| compound | space group | functional | result |
|---|---|---|---|
| BeCP2 | I-42d | PET-OMat-S (machine-learned potential) | G_VRH 16.58 GPa; polycrystalline Young's modulus (Hill) 43.26 GPa; stiffness matrix element C11 37.20 GPa; stiffness matrix element C12 19.89 GPa; stiffness matrix element C13 40.13 GPa; stiffness matrix element C33 144.8 GPa |
| RbK4AuAs2 | R-3m | MACE-MPA-0 (machine-learned potential) | G_VRH 5.94 GPa; polycrystalline Young's modulus (Hill) 15.94 GPa; stiffness matrix element C11 30.77 GPa; stiffness matrix element C12 14.39 GPa; stiffness matrix element C13 6.87 GPa; stiffness matrix element C33 33.77 GPa |
| Ga7AlP2Sb6 | R3m | PET-MAD-S 1.6 (machine-learned potential) | G_VRH 33.05 GPa; polycrystalline Young's modulus (Hill) 82.52 GPa; stiffness matrix element C11 101.3 GPa; stiffness matrix element C12 33.43 GPa; stiffness matrix element C13 26.26 GPa; stiffness matrix element C33 117.8 GPa |
| TiIrSi | Pnma | PET-MAD-S 1.6 (machine-learned potential) | G_VRH 97.29 GPa; polycrystalline Young's modulus (Hill) 249.3 GPa; VRH Poisson's ratio 0.281; polycrystalline longitudinal elastic wave velocity vl 5.586 km s⁻¹; S-wave velocity of the polycrystalline material 3.082 km s⁻¹; Debye temperature from elastic wave velocities 419.4 K |
| Hf2In2C | R-3m | PET-MAD-S 1.6 (machine-learned potential) | G_VRH 56.54 GPa; polycrystalline Young's modulus (Hill) 142.1 GPa; stiffness matrix element C11 203.1 GPa; stiffness matrix element C12 44.07 GPa; stiffness matrix element C13 35.97 GPa; stiffness matrix element C33 238.2 GPa |
| Tl2YBiS4 | Imma | PET-OMAD-S (machine-learned potential) | G_VRH 20.46 GPa; polycrystalline Young's modulus (Hill) 54.59 GPa; highest Γ-point phonon frequency of the simulation cell 264.7 cm⁻¹; E − E(P2/m order, 46% unlike pairs) 111.2 meV/atom; VRH Poisson's ratio 0.334; polycrystalline longitudinal elastic wave velocity vl 3.430 km s⁻¹ |
| Y4Ni2ZnGa | R-3m | PET-OMat-S (machine-learned potential) | G_VRH 25.27 GPa; polycrystalline Young's modulus (Hill) 67.77 GPa; stiffness matrix element C11 104.3 GPa; stiffness matrix element C12 55.62 GPa; stiffness matrix element C13 53.29 GPa; stiffness matrix element C33 106.4 GPa |
| Si5C2Ge3 | R3m | MACE-MPA-0 (machine-learned potential) | G_VRH 32.20 GPa; polycrystalline Young's modulus (Hill) 85.01 GPa; stiffness matrix element C11 95.89 GPa; stiffness matrix element C12 48.68 GPa; stiffness matrix element C13 66.53 GPa; stiffness matrix element C33 212.6 GPa |
| Ru2Al3Ga | C2 | r²SCAN | G_VRH 112.2 GPa; polycrystalline Young's modulus (Hill) 280.1 GPa; VRH Poisson's ratio 0.248; polycrystalline longitudinal elastic wave velocity vl 6.869 km s⁻¹; S-wave velocity of the polycrystalline material 3.977 km s⁻¹ |
| Zr3GaC | Pm-3m | PET-OMat-S (machine-learned potential) | G_VRH 65.22 GPa; polycrystalline Young's modulus (Hill) 168.8 GPa; stiffness matrix element C11 235.6 GPa; stiffness matrix element C12 87.09 GPa; stiffness matrix element C44 59.83 GPa; VRH Poisson's ratio 0.294 |
| TlHF2 | R-3m | SevenNet-0 (machine-learned potential) | G_VRH 3.48 GPa; polycrystalline Young's modulus (Hill) 9.87 GPa; stiffness matrix element C11 25.28 GPa; stiffness matrix element C12 14.55 GPa; stiffness matrix element C13 17.07 GPa; stiffness matrix element C33 30.57 GPa |
| Pt3AgCd2 | P4/mmm | PET-OMAD-S (machine-learned potential) | G_VRH 49.11 GPa; polycrystalline Young's modulus (Hill) 134.0 GPa; stiffness matrix element C11 227.1 GPa; stiffness matrix element C12 109.1 GPa; stiffness matrix element C13 151.8 GPa; stiffness matrix element C33 204.5 GPa |
| Al4B3N6P | R3m | PET-OMat-S (machine-learned potential) | G_VRH 90.25 GPa; polycrystalline Young's modulus (Hill) 236.1 GPa; stiffness matrix element C11 310.7 GPa; stiffness matrix element C12 186.6 GPa; stiffness matrix element C13 76.64 GPa; stiffness matrix element C33 560.4 GPa |
| V6MoFe | Pm-3 | MACE-MPA-0 (machine-learned potential) | G_VRH 50.85 GPa; polycrystalline Young's modulus (Hill) 137.4 GPa; total energy with respect to the P4/mmm structure 39.64 meV/atom; VRH Poisson's ratio 0.351; polycrystalline longitudinal elastic wave velocity vl 5.533 km s⁻¹; S-wave velocity of the polycrystalline material 2.650 km s⁻¹ |
| MgYIr4 | F-43m | MACE-MPA-0 (machine-learned potential) | G_VRH 60.90 GPa; polycrystalline Young's modulus (Hill) 165.6 GPa; stiffness matrix element C11 260.3 GPa; stiffness matrix element C12 165.4 GPa; stiffness matrix element C44 71.98 GPa; VRH Poisson's ratio 0.360 |
| CsSbTe2 | R3m | r²SCAN | G_VRH 14.71 GPa; polycrystalline Young's modulus (Hill) 37.36 GPa; stiffness matrix element C11 43.24 GPa; stiffness matrix element C12 16.47 GPa; stiffness matrix element C13 18.59 GPa |